Q: What does HSE06 hybrid DFT give for tetragonal Cu2BiLaO2Te2 (P4mm) (fixed LaYCu2O2Te2 cell)?
A: The computed smallest direct gap is 0.872 eV.